Simulation summary

ωB97X-D3(BJ) gives the gas-phase oxidative addition Rh(C2H4)2(acac) + SiH2Cl2 → RhH(SiHCl2)(C2H4)2(acac) (acac: acetylacetonate) a Hirshfeld charge q_Rh in reactant 1 of 0.36 e, a length of the silicon–hydrogen bond that reacts in the second reactant of 1.47 Å, a Mayer bond order in reactant 2 of the Si–H bond involved in the reaction of 0.94 and a Hirshfeld (stockholder) charge of silicon in the second reactant of 0.35 e.